- Y3AgZn2 intermetallic [P4/mmm, No. 123], (110) surface plane, t_film = 10.0 Å: PET-OMAD-S (machine-learned potential) surface energy 0.99 J/m²
- YRh4Ga2Al intermetallic [R-3m, No. 166], (10-10) surface plane, t_film = 6.2 Å: hybrid DFT (HSE06) (remark: doubtful: it includes the strain energy of another functional's geometry) surface energy 1.82 J/m²
- calcium manganese germanide (CaMn4Ge6) [I-42m, No. 121], (001) surface plane, t_film = 4.4 Å: hybrid DFT (HSE06) theoretical band gap 0.00 eV
- Sr2ZnAl3 intermetallic [Cm, No. 8], point defect La_Sr (site 2 of 2), 1 out of 8: WC (remark: doubtful: it includes the strain energy of another functional's geometry) substitution energy -0.44 eV
- magnesium diiodide [P3m1, No. 156], sheet, layer count 2: evGW0@r2SCAN theoretical band gap 6.13 eV
- TiNb2Mn3 intermetallic [P4/mmm, No. 123]: DFT-PBEsol density of states within about 0.4 eV of the Fermi level 0.706 states/eV per atom, spin polarisation near the Fermi level -6.65 %
- rubidium nickel indium chloride (RbNiInCl6) [P312, No. 149]: DFT (LDA) largest spin moment on one atom 1.412 μB
- niobium sulfide (Nb5S2) [I4/mmm, No. 139]: BLYP density of states within about 0.2 eV of the Fermi level 0.753 states/eV per atom
- hafnium zirconium titanium arsenide (HfZrTi2As2) [Cmcm, No. 63]: hybrid DFT (HSE06) energy of formation -1.08 eV per atom
- C1 Hf2 N3 Nb2 [P2/m, No. 10], neutral point defect B_i, 32-atom host supercell, chemical potentials taken from the elemental phases: r2SCAN+SOC (remark: doubtful: it includes the strain energy of another functional's geometry) defect formation energy 3.02 eV
- As1 Ba4 Cd2 P3 [Cm, No. 8]: MS-B86bl (remark: doubtful: it includes the strain energy of another functional's geometry) energy of mixing from Ba2CdAs2 and Ba2CdP2 in the Ibam structure 1.344 meV/atom
- Cr2GaC MAX phase [P63/mmc], B substituting for C, 12.5% B: DFT-PBEsol density of states within about 0.4 eV of the Fermi level 0.879 states/eV per atom